- CdCa$_2$Sb$_2$ (010) surface in Cmc2$_1$, #36, d$_{slab}$ = 8.6 Å: PBEsol+D3(BJ) conduction band minimum below the vacuum level 2.81 eV
- In2GaAlSb4 in Pm, neutral In vacancy (site 3 of 4), 32-atom cell: r2SCAN meta-GGA calculated largest gap near E$_F$ 0.209 eV, calculated E$_{gap}$ (HOMO-LUMO) 0.000 eV